DFT results

Crystal; Symmetry; System; Theory; Remark; Result
YAG garnet; -; Cu_Al defect, Wyckoff site 16a, coordination number 6 with O ligands, mean distance 1.92 Å, each chemical potential equal to the energy per atom of the pure element; r2SCAN with HSE06 band edges; not checked against measurements; "formation energy with the Fermi level at midgap 7.27 eV; defect charge state q (E_F at midgap) -1 e"
tetragonal PbTiO3; P4mm; Rh on Ti's site, with the pure elements as reservoirs; DFT-HSE06; "a hybrid suits this metal reservoir poorly; not checked against measurements"; "formation energy with the Fermi level at midgap 7.68 eV; defect charge state q (E_F at midgap) -1 e; formation energy E_f of the defect with charge +1 for a Fermi level at the top of the valence band 7.98 eV; formation energy E_f of the defect with charge 0 for a Fermi level at the top of the valence band 8.42 eV; formation energy E_f of the defect with charge -1 for a Fermi level at the top of the valence band 9.24 eV"